Computed values

| Crystal | Symmetry | Functional | Remark | Result |
|---|---|---|---|---|
| barium hydride iodide (BaHI) | No. 129 | PBEsol | - | Voigt–Reuss–Hill shear modulus 17.22 GPa; VRH Young's modulus 43.24 GPa; c11 54.63 GPa; c12 22.59 GPa; c13 20.09 GPa |
| Ir2N | No. 225 | MACE-MPA-0 (machine-learned potential) | doubtful: the cell is unstable against strain in DFT | Voigt–Reuss–Hill shear modulus 90.76 GPa; VRH Young's modulus 250.3 GPa; c11 730.7 GPa; c12 151.7 GPa; c44 30.46 GPa; polycrystalline Poisson's ratio ν (Hill average) 0.379 |
| rhombohedral silver bismuth selenide | - | PBEsol | - | Voigt–Reuss–Hill shear modulus 22.31 GPa; VRH Young's modulus 60.45 GPa; c11 106.7 GPa; c12 53.46 GPa; c13 56.61 GPa; c33 81.52 GPa |
| RhGa | P213 | PET-OMAD-S (machine-learned potential) | - | Voigt–Reuss–Hill shear modulus 55.84 GPa; VRH Young's modulus 151.6 GPa; c11 257.1 GPa; c12 136.5 GPa; c44 53.04 GPa; polycrystalline Poisson's ratio ν (Hill average) 0.357 |
| Zn2HgS3 | No. 156 | PET-OMAD-S (machine-learned potential) | - | Voigt–Reuss–Hill shear modulus 25.94 GPa; VRH Young's modulus 69.06 GPa; c11 104.3 GPa; c12 47.10 GPa; c13 46.07 GPa; c33 129.8 GPa |
| half-Heusler BiNiSc | - | PET-OMAD-S (machine-learned potential) | - | Voigt–Reuss–Hill shear modulus 57.63 GPa; VRH Young's modulus 143.3 GPa; c11 176.2 GPa; c12 51.38 GPa; c44 54.66 GPa; highest phonon frequency at q = 0 for the cell used in the calculation 229.7 cm-1 |
| ordered Ta0.5Nb0.5Mo | No. 10 | MACE-MPA-0 (machine-learned potential) | - | Voigt–Reuss–Hill shear modulus 78.32 GPa; VRH Young's modulus 212.9 GPa; polycrystalline Poisson's ratio ν (Hill average) 0.359; aggregate compressional wave velocity VP 5.570 km/s; polycrystalline transverse sound velocity 2.609 km/s; elastic Debye temperature θD 341.4 K |
| Ca3NSb | No. 221 | PBEsol | - | Voigt–Reuss–Hill shear modulus 53.07 GPa; VRH Young's modulus 124.0 GPa; c11 134.8 GPa; c12 26.13 GPa; c44 52.25 GPa |